DFT results

* Tl3VSe4 (I-43m): DFT (PBE) lowest optical phonon at the zone centre (negative if imaginary) 28.38 cm⁻¹, mean electronic relative permittivity 8.660, long-wavelength refractive index (mean over directions) 2.943, birefringence (extraordinary less ordinary index) 0.000